Compound	Space group	Case	Theory	Remark	Result
CuBiOTe	P4/nmm	(100) slab, 6.0 Å film	GGA-PBE	doubtful	density of states N(E) averaged over approximately EF ± 0.2 eV 0.153 states/eV per atom
FeSe	-	(101̄0) thin film, about 10 Å thick, with S for the outermost Se	LDA	-	density of states N(E) averaged over approximately EF ± 0.2 eV 1.266 states/eV per atom; spin polarisation near the Fermi level -41.51 %; largest on-site spin moment 2.390 Bohr magnetons
YTaGa₆	I4mm	(100) slab, 10.0 Å film	r²SCAN	-	density of states N(E) averaged over approximately EF ± 0.2 eV 0.388 states/eV per atom
LaNi₂Ge₂	I4/mmm	(100) slab, 6.2 Å film	GGA-PBEsol	-	density of states N(E) averaged over approximately EF ± 0.2 eV 0.615 states/eV per atom
MnVBi₂	P3̄m1	-	LDA	-	density of states N(E) averaged over approximately EF ± 0.2 eV 0.969 states/eV per atom; Fermi velocity averaged over the Fermi surface 2.596 10⁵ m/s; spin polarisation near the Fermi level 52.13 %; largest on-site spin moment 3.927 Bohr magnetons
WAlAs	I4mm	(110) slab, 11.6 Å film	optB88-vdW	-	density of states N(E) averaged over approximately EF ± 0.2 eV 0.606 states/eV per atom
SrAl₂Si₂	P3̄m1	-	PW91	-	density of states N(E) averaged over approximately EF ± 0.2 eV 0.133 states/eV per atom
HfNbCN	P6̄m2	-	GGA-PBE	-	density of states N(E) averaged over approximately EF ± 0.2 eV 0.385 states/eV per atom; Fermi velocity averaged over the Fermi surface 6.015 10⁵ m/s
Hf₂ZrCN₂	I4mm	(110) slab, 4.5 Å film	r²SCAN	doubtful	density of states N(E) averaged over approximately EF ± 0.2 eV 0.419 states/eV per atom
Ti₃NbN₄	I4/mmm	(100) slab, 8.6 Å film	optB88-vdW	-	density of states N(E) averaged over approximately EF ± 0.2 eV 0.532 states/eV per atom
Al2Cu	C2/m	(100) surface, 13.4 Å film	LDA (VWN)	-	density of states N(E) averaged over approximately EF ± 0.2 eV 0.366 states/eV per atom
TiSi	Cmmm	(100) slab, 12.7 Å film	GGA-PBEsol	doubtful	density of states N(E) averaged over approximately EF ± 0.2 eV 0.592 states/eV per atom